Simulation summary

Q: What does transition-state theory on HSE06-D3(BJ)//r²SCAN+rVV10 give for the etch step (*N)2(*NH)Si(OH) + HCOOH(g) → (*N)(*NH)Si(OCHO)(OH) + *NH (HCOOH breaking the Si-N back bond (to *N)) on β-phase Si₃N₄ (0001) surface functionalized with NH₂ at 6.0 groups/nm² and NH at 6.0 groups/nm² (1.50 nm² surface cell) (remark: r2SCAN+rVV10 missed its lab check on barriers; a higher saddle may lie on the way)?
A: The log10 of the forward rate per vacant site (s⁻¹) from the gas at a reactant partial pressure of 1 Torr and 25 °C is -20.6, the log10 of the forward rate per vacant site (s⁻¹) from the gas at a reactant partial pressure of 1 Torr and 250 °C is -11.4, the log10 of the forward rate per vacant site (s⁻¹) from the gas at a reactant partial pressure of 1 Torr and 600 °C is -6.3, the log10 of the rate constant in s⁻¹ for passage from the adsorbed state through the TS at 25 °C is -20.2, the log10 of the rate constant in s⁻¹ for passage from the adsorbed state through the TS at 250 °C is -6.3 and the log10 of the rate constant in s⁻¹ for passage from the adsorbed state through the TS at 600 °C is 1.2.